{"formula": "niobium gallium carbide (Nb2GaC)", "sg": "No. 166", "xc": "DFT (r2SCAN)", "volume-normalized absorption cross section of a small nanosphere in water (400–700 nm) [μm²/μm³]": 12, "volume-normalized absorption cross section of a small nanosphere in water (700–1350 nm) [μm²/μm³]": 6.5}
{"formula": "Ti-Co-In compound TiCo4In", "sg": "No. 216", "xc": "DFT (r2SCAN)", "ε2^inter(3 eV)": 17, "ε2^inter(5 eV)": 7.2}